1. attack of aqueous OH⁻ on the SiGe cluster model Si(OH)3-Si(GeH3)3 with cleavage of the Si–Si bond, microsolvated by 3 extra waters, 1 mol/L etchant, associative route: ωB97M-V/C-PCM//B3LYP-D4 (remark: this method missed its lab check) ΔG_RC relative to isolated reactants (T = 25 °C) -19.6 kJ mol⁻¹, relative Gibbs energy of TS1 (Si-O bond forming and H transfer, 25 °C, separated reactants taken as zero) 32.4 kJ mol⁻¹, ΔG(INT1, adduct) at 25 °C relative to separated reactants 8.9 kJ mol⁻¹, ΔG(IM2) relative to isolated reactants (bond cleaved, new group on central atom, T = 25 °C) -65.1 kJ mol⁻¹, Gibbs energy ΔG of transition state 3 (hydrogen transfer step) with respect to infinitely separated reactants at 25 °C -35.1 kJ mol⁻¹, ΔG_PC relative to isolated reactants (T = 25 °C) -96.5 kJ mol⁻¹
2. conversion of the ring species cyclo[C(CH)CHCHCHCH]* to cyclo[C(C)CHCHCHCH]* with release of H* onto Rh(100): RPBE//rev-vdW-DF2 (remark: not checked against measurements) reaction energy for separately adsorbed reactants and products 0.00 eV
3. hydroxylated (-111)-oriented monoclinic HfO2 surface with 2.3 × 10¹⁴ terminal and 2.3 × 10¹⁴ bridging OH per cm², band of the umbrella of CH3 bonded to C (2 modes per cell) at the reacting site after the step O-H* + GaEt3 → O-GaEt2* + C2H6, 1.3 nm² supercell: r2SCAN+rVV10 (remark: not checked against measurements; the product may have lower forms) per-cell infrared absorption intensity for light polarized normal to the surface 0.6 km/mol
4. Sr/Nb co-substituted Pca2₁ ZrO2 (Sr on 6.25% of cation sites, Nb on 12.5% of cation sites), σ = 0, Zr26Nb4Sr2O64 SQS (one configuration), monodomain, direction 1 = longest axis, direction 3 = +P defined from the fluorite structure: DFT (LDA) (remark: not checked against measurements) elastic stiffness constant C11 351 GPa, elastic stiffness constant C22 366 GPa, elastic stiffness constant C33 374 GPa, elastic stiffness constant C23 134 GPa, elastic stiffness constant C13 124 GPa, elastic stiffness constant C12 148 GPa
5. bare Pt(111), surface Pt atom (bonded to 9 Pt, and to Al of the adsorbate; 0.1 Å above the adsorbate-free surface's top heavy atom; one of 3 alike) beside reacted AlMe3 (split into CH3Al (on Pt) and 2 × CH3 (on Pt)), coverage 0.94 per nm²: r2SCAN+rVV10 (remark: other products may be lower) length of the shortest platinum–platinum bond 2.74 Å, longest Pt–Pt bond 2.87 Å, bond length between surface Pt and adsorbate Al 2.45 Å
6. elemental silicon (Si) (P6_3/mmc), hexagonal-diamond structure, in tension along [0001], other stresses relaxed: DFT (PBEsol) (remark: not checked against measurements) engineering strain corresponding to the ideal tensile strength 17.5 %
7. IrSi (Pnma), MnP-type structure, axes b < a < c, in tension along [010], other stresses relaxed: DFT (r2SCAN) (remark: past the first instability in r2SCAN) lowest phonon frequency at 17.5% tensile strain (small-supercell wavevectors, translational modes excluded, negative if imaginary) -0.78 THz, lowest phonon frequency at 20% tensile strain (small-supercell wavevectors, translational modes excluded, negative if imaginary) -1.37 THz, lowest phonon frequency at 22.5% tensile strain (small-supercell wavevectors, translational modes excluded, negative if imaginary) -1.76 THz, lowest phonon frequency at 25% tensile strain (small-supercell wavevectors, translational modes excluded, negative if imaginary) -2.02 THz
8. bare NiSi(010), in the setting Pnma, whose b is the shortest axis, I atom (bonded to Si of the surface) of reacted TiI4 (split into I2Ti (on Ni and Si), I (on Si) and I (on Ni)), coverage 0.89 per nm²: PBEsol ΔSCF on r2SCAN+rVV10 geometries (remark: not checked against measurements; the thin slab distorts; the surface is metastable, as it has a lower form; other products may be lower) core-level I 3d5/2 binding-energy shift (relative to I bonded to Ti in gaseous titanium tetraiodide, after adding the adsorbate-free surface's work function) -2.15 eV
9. In-Ga-Zn oxide (amorphous, 5:1:6 metal atomic ratio), O atom (bonded to 4 Zn; 2.50 Å from the defect) at an O vacancy holding two H (charge 0; as two H on metals; the missing O was bonded to 4 Zn; nearest metals Zn at 1.9 Å, Zn at 1.9 Å, Zn at 1.9 Å, Zn at 2.2 Å and Ga at 3.5 Å): DFT (r2SCAN) (remark: not checked against measurements; a learned potential made the glass; with the core hole its sign may differ) O 1s XPS binding energy shift (initial-state approximation) referenced to the mean of all O sites in the defect-free film 0.19 eV, initial-state O 1s core-level binding energy shift relative to the same atom in the defect-free structure -0.47 eV
10. amorphous In-Zn-O with In:Zn = 2:1, Zn atom (neighbours O at 2.03, 2.07, 2.19 and 2.21 Å; H at 1.65 Å; nearest metal Zn at 3.07 Å; 1.65 Å from the defect) at two interstitial H from a split H2 (charge 0; as one H on metal and a hydroxyl; the metals nearest to either H are Zn at 1.6 Å, Zn at 2.4 Å, In at 2.5 Å, Zn at 2.6 Å and In at 2.7 Å): r2SCAN ΔSCF (remark: not checked against measurements; a learned potential made the glass) Zn 2p core-level binding energy shift relative to the Zn average in the defect-free film 0.06 eV
11. hafnium(IV) silicate (HfSiO4) (I4_1/amd), Si_{Hf}-Y_{Hf}, charge -2, spin 1/2, about C1 symmetry, nucleus: O with 1 Si at 1.59 Å and 1 Hf at 2.08 Å, 2.72 Å from the atom with the most spin: DD-PBE0 on HSE06 geometries isotropic part of the ¹⁷O hyperfine tensor -64.0 MHz, anisotropic part b of the ¹⁷O hyperfine interaction (A∥ = a_iso + 2b) -5.29 MHz, e²qQ/h for ¹⁷O -2.66 MHz, Voronoi spin population of the atom 0.053 electrons
12. near-interface Ge vacancy in SiO2/Si0.75Ge0.25(110) (Si0.75Ge0.25 pseudomorphic to Si), Si0.75Ge0.25 side of interface 1, d = 4.8 Å, NN = 1 Ge + 3 Si: hybrid DFT (HSE06) (remark: one site in one model; this method missed its lab check) a_iso (73Ge, atom with the most spin, q = +1) -74.4 MHz
13. the reaction RuCl2(CO)* → RuCl2* + CO* on Al/Ru-terminated RuAl(110): r2SCAN+rVV10//rev-vdW-DF2 (remark: this method puts whole depositions too far uphill; the slab's lower magnetic state isn't used) reaction energy for separately adsorbed reactants and products -0.09 eV
14. aqueous [Fe(C2O4)(OH)(H2O)3]⁻, octahedral, quintet, ligand bound by 2 carboxyl O; ligand, in any protonation state: oxalate: ωB97M-V/SMD//B3LYP-D4 with no outer waters lowest Wiberg bond index (WBI) among the Fe–carboxyl O bonds 0.15, maximum Fe–O(carboxyl) Wiberg bond index (WBI) 0.18, bond order between iron and coordinated OH⁻ from Wiberg analysis 0.35, Fe–OH2 Wiberg bond index 0.12
15. magnesium monoxide (MgO), F_{O}-Sc_{Mg}, charge-state-specific ground-state geometry: DFT (r2SCAN) (remark: the spin is unsure; the supercell may bias an open shell's anisotropy; not checked against measurements) P_min (q = 0), lowest principal value of the elastic dipole tensor P_ij (P > 0 for expansion) 8.9 eV, intermediate eigenvalue of the elastic dipole tensor in charge state 0 (positive for lattice expansion) 12.1 eV, largest eigenvalue of the defect force-dipole tensor at charge 0 (positive when the defect expands the lattice) 19.7 eV
16. Mg_Al–V_N complex at the 180° (11-20) domain wall in wurtzite AlN, armchair IDB, pair at (0.333, 0.667, 0) and (-0.333, 0.333, 0) of nonpolar parent cell, total charge +2, DW area 107 Å²/pair, moving DW kept flat: PBEsol on r2SCAN+rVV10 geometries (remark: not checked against measurements) ΔE‡ for motion of the undefected domain wall, same area of wall 1.873 eV